crystal & system & method & remark & result \\
\hline
wurtzite Al0.75Sc0.25N with Hf on 6.25% of the cation sites and compensating vacancies on 2.08% of the cation sites & (0001) film at -3% biaxial strain, one quasi-random Al32Sc12Hf3N48 cell & r²SCAN+rVV10 & - & mean atomic charge of Al from Bader analysis 2.50 e; mean atomic charge of Sc from Bader analysis 1.87 e; mean atomic charge of Hf from Bader analysis 2.34 e; mean atomic charge of N from Bader analysis -2.28 e \\
HF attack on a Si(OSiH$_3$)(OH)$_2$-OSiH$_3$ cluster representing SiO$_2$ with Si–O bond rupture in aqueous medium & 1 M etchant, 2 more waters treated explicitly, associative channel & ωB97M-V/SMD//B3LYP-D4 & this method missed its lab check; the change with temperature is unreliable & free energy of activation ΔG$_{act}$ (80 °C, max. rise from reactants or any prior minimum) 76.6 kJ mol⁻¹; log10 of the pseudo-first-order Eyring rate constant per bond in s⁻¹ at 80 °C and 1 mol/L etchant 1.5 \\
hexagonal cadmium monosulfide & C$_\text{S}$ & DD-RSH-CAM & - & E(3+/2+) - E$_{VBM}$ 0.84 eV; E$_{CBM}$ - E(3+/2+) 1.97 eV; E(2+/0) - E$_{VBM}$ 1.20 eV; E$_{CBM}$ - E(2+/0) 1.61 eV; acceptor ionization energy (0/-) 1.68 eV; E$_{CBM}$ - E(0/-) 1.13 eV \\
silicon (100) surface in the 2×1 reconstruction with one fluorine atom bonded to each dimer atom & C atom (in C5H5N; bonded to H, C and N) of reacted pyridine (inserted into a surface Si-Si bond), θ = 0.85 nm⁻² & HSE06 ΔSCF on r²SCAN+rVV10 geometries & other products may be lower & C 1s core ionization energy (relative to the vacuum level of the surface with no adsorbate, calibrated using one experimental peak) 291.00 eV \\
free-standing HfO$_2$ slab (parent phase: polar orthorhombic Pca21, orientation: (011), cation layers: 8) & c-axis polarization, substitution of 2 F for one O on both sides of the slab (1 per side, cell area 37 Å²) & LDA on r²SCAN+rVV10 geometries & not checked against measurements; includes the effect of the field from its faces' net charge; it may have no barrier to the lower form; rough, as the bare film leaves this phase; only metastable & total-energy change per oxygen atom of the bare film replaced by 2 F, with uptake of HF and release of H$_2$O (exothermic if negative) -2.160 eV \\
H_i in the interfacial region of Si$_3$N$_4$ on Si(001) & on the a-Si$_3$N$_4$ side, 4.3 Å from interface 2, bonds: 1 N at charge +1, 1 Si at charge -1 & DFT-HSE06 & one site in one model & net spin magnetic moment in charge state 0 1 μ_B; nearest-neighbour distance of the H atom (H–Si), q = 0 1.793 Å; IAO charge of the H atom, charge state 0 0.04 e; largest Hirshfeld atomic magnetic moment, on H, in charge state 0 0.27 μ_B \\
fcc Ir(111) roughened by a half-monolayer strip of its own atoms between two straight steps & step spacing ≈ 14.1 Å, surface cell area 77 Å² & PBEsol with spin–orbit coupling + Boltzmann transport & the same calculation in r2SCAN missed its lab check & complement of the specularity parameter, 1 - p (0 for specular scattering) 0.713; excess resistivity × film thickness per surface, thick-film limit, mean over current directions 4.44 μΩ cm nm; thick-film resistivity increase times thickness per surface for current along [10$\bar{1}$], parallel to the steps 3.72 μΩ cm nm; per-surface coefficient of the 1/thickness term in thick-film resistivity along [1$\bar{2}$1], across the steps 5.16 μΩ cm nm \\
vacancy-compensated Fe-doped Pca2₁ Hf$_{0.5}$Zr$_{0.5}$O$_2$, Fe on 6.25% of cation sites and vacancies on 1.56% of O sites & no applied stress, one SQS realization with cell contents Hf$_{15}$Zr$_{15}$Fe$_2$O$_{63}$ & DFT-r2SCAN & not checked against measurements & K$_{VRH}$ 187 GPa; G$_H$ 99 GPa \\